Simulation summary

Bi5 La3 Ti1 [P6_3/mcm]
functional: a learned potential
energy difference E_alt − E_crystal for the most stable alternative structure found by a search (both relaxed solely with a machine-learning potential): 167 meV/atom

CsLaHg2Cd2 [P-3m1]
functional: a learned potential
energy difference E_alt − E_crystal for the most stable alternative structure found by a search (both relaxed solely with a machine-learning potential): 0.0 meV/atom